- TiCoAgCu (P4mm, No. 99), at 2 GPa: OFR2 volume 13.4 Å³/atom
- Cd2Fe3Si (R-3m): DFT-r2SCAN density of states within about 0.2 eV of the Fermi level 0.545 states/eV per atom, spin polarisation near the Fermi level -41.61 %, largest spin moment on one atom 2.662 μB